Y8ThC2N4F6 [Cm] | r²SCAN | bulk modulus B 132 GPa
KHf5Se8 (potassium hafnium selenide) [C2/m] | r²SCAN | bulk modulus B 52 GPa
Cu27Pb2Sn24Sb4 (copper lead tin antimonide) [C2/m] | r²SCAN | bulk modulus B 76 GPa
Rb2PtSe2 (rubidium platinum selenide) [Immm] | r2SCAN+rVV10 | bulk modulus B 35 GPa
ZrTe2 (zirconium telluride) [P63mc] | r2SCAN+D4 | bulk modulus B 23 GPa
Zr-Co-Al compound Zr6CoAl2 [P-62m] | r²SCAN | bulk modulus B 109 GPa
TbNi4B (terbium nickel boride) [P6/mmm] | r²SCAN | bulk modulus B 176 GPa
Fe-Co-Ga compound FeCoGa6 [Cmmm] | GGA-PBEsol | bulk modulus B 116 GPa
Fe4NiSb4 [I4/m] | r²SCAN | bulk modulus B 63 GPa
La2Ce2O7 (lanthanum cerium oxide) [Fd-3m] | r²SCAN | bulk modulus B 140 GPa
Ta-Pt compound TaPt7 [P4/mmm] | r²SCAN | bulk modulus B 276 GPa
Ba2AlNbO6 (barium aluminum niobium oxide) [P63mc] | r²SCAN | bulk modulus B 158 GPa
Na2Ba3O4 [R-3m] | r2SCAN+rVV10 | bulk modulus B 72 GPa
Gd3Lu4ScH8O8 [P-4] | r²SCAN | bulk modulus B 136 GPa
AsO2 [Pnma] | r2SCAN+rVV10 | bulk modulus B 44 GPa
K8Hg2In5VTe16 [I-4m2] | r2SCAN+rVV10 | bulk modulus B 22 GPa
Ni2RuAl2Te [P4/nmm] | r²SCAN | bulk modulus B 51 GPa
Mg-V-Ru-Ir compound MgVRuIr [F-43m] | r²SCAN | bulk modulus B 226 GPa
Ba-Tb-Rh-Ir compound Ba4Tb8Rh14Ir9 [P2/m] | r²SCAN | bulk modulus B 129 GPa
CsHf4Ti2Si10Te2 [Pmm2] | r2SCAN+rVV10 | bulk modulus B 98 GPa
Gd16Si7O36(AsO4) [P1] | r²SCAN | bulk modulus B 140 GPa
Na3BiO4 (sodium bismuth oxide) [P2/c] | r2SCAN+rVV10 | bulk modulus B 72 GPa
ThMg2Si2 (thorium magnesium silicide) [P-3m1] | r²SCAN | bulk modulus B 72 GPa
CrNbN [P4/nmm] | r²SCAN | bulk modulus B 228 GPa